Within r²SCAN, LaNb7O19 (space group P321) (remark: has imaginary modes) is found to have a maximum imaginary frequency in the phonon spectrum (given as negative) of -48 cm^-1 and a highest lattice vibrational frequency of 978 cm^-1.